{"compound": "monoclinic RbMgMnCl6", "space_group": "#5", "method": "r²SCAN", "atomic volume [Å3/atom]": 28.8}
{"compound": "hexagonal FePt2", "space_group": "#194", "method": "MEAM (force field)", "atomic volume [Å3/atom]": 14.0}
{"compound": "monoclinic Pb7Se6Te", "space_group": "#12", "method": "r²SCAN", "atomic volume [Å3/atom]": 30.3}
{"compound": "tetragonal CsCaHCl2", "space_group": "#123", "method": "revTPSS", "atomic volume [Å3/atom]": 27.8}
{"compound": "HfTa3Si2", "space_group": "Fmm2", "method": "r²SCAN", "atomic volume [Å3/atom]": 16.5}
{"compound": "rhombohedral Rh3Sn4", "space_group": "#166", "method": "r²SCAN", "atomic volume [Å3/atom]": 20.1}
{"compound": "monoclinic ordered Ba1.5Sr1.25Ca0.25Mg", "space_group": "#12", "method": "GGA-PBEsol", "atomic volume [Å3/atom]": 45.8}
{"compound": "orthorhombic In5Al", "space_group": "#65", "method": "PET-OMat-S (machine-learned potential)", "remark": "doubtful: it relaxed to a cell whose proportions differ from the given one's by over 8%", "atomic volume [Å3/atom]": 26.2}